First-principles data

Task: estimate the GGA-PBE result for N_{O} (next to 1 La and 2 Y) in monoclinic lanthanum yttrium oxide (LaYO₃) [#8] (11.1% N).
Answer: net spin moment of the cell 1 μB and largest spin moment on one atom 0.485 μB